| crystal | system | method | remark | product-state length of the new Cl-Al bond [Å] |
|---|---|---|---|---|
| amorphous Al2O3 with 7.2 F/nm² | ligand transfer F* + SiHCl(CH3)2 → Cl* + SiHF(CH3)2, which hands Cl to a top Al atom (originally bonded to 2 O and 2 F), lateral cell area of 1.11 nm² | r2SCAN+rVV10 | one patch of a glass that a learned potential made; the surface is metastable, as it has a lower form | 2.08 |